Q: What does r2SCAN give for Zr$_{6}$Os$_{4}$Tl$_{3}$ in I4/mmm, tetragonal?
A: The atomic volume is 20.1 A^3/atom.

Q: What does r2SCAN give for Ti3Cu2C2 in R-3m?
A: The atomic volume is 12.2 A^3/atom.